Ag_C in 4H-silicon carbide [#186] (4H structure at 300 K, h site of the C sublattice, defect charge +3, 1 × 10^20 defects per cm³, scattering by free carriers omitted, single-mode RTA) was studied in HSE06 (partly with r²SCAN force constants) + T-matrix and Boltzmann transport (remark: the same calculation in r2SCAN missed its lab check on dopants that give free carriers; the defect's scattering is probably a little low; from a small supercell, whose images affect the defect strongly), where its phonon frequency (below which 50% of the heat is carried) equals 4.8 THz and its phonon mean free path (below which 50% of the heat is carried) equals 290 nm. Be_Ge in germanium (Ge) (-2 charge state, 1 × 10²⁰ defects per cm³, at 300 K within the relaxation time approximation, excluding scattering by free carriers) was studied in PBEsol (partly with r²SCAN force constants) + T-matrix and Boltzmann transport (remark: the same calculation in r2SCAN missed its lab check on dopants that give free carriers; from a small supercell, whose images affect the defect strongly; the host's gap nearly or wholly closes in this functional), where its phonon frequency (below which 50% of the heat is carried) equals 1.1 THz and its phonon mean free path (below which 50% of the heat is carried) equals 610 nm. Co_Si in silicon (Si) (-1 charge state, 1 × 10²⁰ defects per cm³, at 300 K within the relaxation time approximation, excluding scattering by free carriers) was studied in r²SCAN + T-matrix and Boltzmann transport (remark: this method missed its lab check on dopants that give free carriers; rough, as its electronic state depends on the k-points; its structure depends on the supercell's size), where its phonon frequency (below which 50% of the heat is carried) equals 1.7 THz and its phonon mean free path (below which 50% of the heat is carried) equals 400 nm. N_O in corundum (aluminum oxide) (neutral charge state, 1 unpaired electron, defect concentration 1 × 10²⁰ cm⁻³, T = 300 K, RTA) was studied in HSE06 (partly with r²SCAN force constants) + T-matrix and Boltzmann transport (remark: the same calculation in r2SCAN missed its lab check; leaves out scattering by the defect's spin or reorientation), where its phonon frequency (below which 50% of the heat is carried) equals 4.8 THz and its phonon mean free path (below which 50% of the heat is carried) equals 52 nm. Within PBEsol (partly with r²SCAN force constants) + T-matrix and Boltzmann transport, the arsenic monovacancy (V_As) in aluminum arsenide (AlAs) (+3 charge state, 1 × 10²⁰ defects per cm³, at 300 K within the relaxation time approximation, excluding scattering by free carriers) (remark: the same calculation in r2SCAN missed its lab check on dopants that give free carriers; the defect's scattering is probably a little low; a lower structure may have been missed; this charge state may not be the stable one) is found to have a phonon frequency (below which 50% of the heat is carried) of 1.2 THz and a phonon mean free path (below which 50% of the heat is carried) of 260 nm. Co_Ge in zinc-blende Ge0.5Si0.5 [#216] (ordered host, 1×10²⁰ defects per cm³ in charge state -1, at 300 K, within the RTA, excluding free-carrier scattering) was studied in r²SCAN + T-matrix and Boltzmann transport (remark: this method missed its lab check on dopants that give free carriers; rough, as its electronic state depends on the k-points; the real, disordered material conducts heat much less well; rough, as its distortion may be an artifact of one k-point), where its phonon frequency (below which 50% of the heat is carried) equals 2.4 THz and its phonon mean free path (below which 50% of the heat is carried) equals 90 nm. Within r²SCAN + T-matrix and Boltzmann transport, Ta_In in indium phosphide (InP) (neutral charge state, spin moment 2 μ_B, defect density 1×10²⁰ cm⁻³, within the RTA at 300 K) (remark: this method missed its lab check; leaves out scattering by the defect's spin or reorientation) is found to have a phonon frequency (below which 50% of the heat is carried) of 1.4 THz and a phonon mean free path (below which 50% of the heat is carried) of 410 nm. Sn_Ga in gallium antimonide (GaSb) (+1 charge state, 1 × 10²⁰ defects per cm³, at 300 K within the relaxation time approximation, excluding scattering by free carriers) was studied in PBEsol (partly with r²SCAN force constants) + T-matrix and Boltzmann transport (remark: the same calculation in r2SCAN missed its lab check on dopants that give free carriers; the defect's scattering is probably a little low; the host's gap nearly or wholly closes in this functional), where its phonon frequency (below which 50% of the heat is carried) equals 1.1 THz and its phonon mean free path (below which 50% of the heat is carried) equals 400 nm.